| crystal | symmetry | system | theory | remark | result |
|---|---|---|---|---|---|
| Cs₂OsO₂Cl₄ | C2/m | - | BEEF-vdW | - | average volume per atom 29.6 Å³ per atom |
| CaZrO3 | R3c | - | r2SCANh | - | calculated Eg^dir 6.008 eV |
| TiAu3 | P4/mmm | - | PET-OMat-S (machine-learned potential) | without LO-TO splitting | ω_max(Γ) 225 cm⁻¹ |
| Zn₂SiO₄ | I-42m | - | DFT (LDA) | - | elastic constant C13 101.0 GPa; elastic constant C33 117.7 GPa; elastic constant C44 51.20 GPa; ν_VRH 0.365; longitudinal acoustic velocity (polycrystalline average) 5.870 km/s; transverse wave speed cT in a polycrystalline solid 2.705 km/s |
| RuPtCuAl | Pmmm | - | RPA@r2SCAN | - | enthalpy of formation -0.41 eV atom⁻¹ |
| MgZnS2 | P-4m2 | +2% biaxial strain in the (001) plane | DFT-PBEsol | without LO-TO splitting | ω_max(Γ) 348 cm⁻¹ |
| Zn₃In₃AsP₂Te₃ | Cm | - | BLYP+D3 | doubtful: it includes the strain energy of another functional's geometry | enthalpy of formation -0.45 eV atom⁻¹ |
| V2Rh | Fd-3m | - | PET-OMat-S (machine-learned potential) | - | bulk modulus K 193 GPa |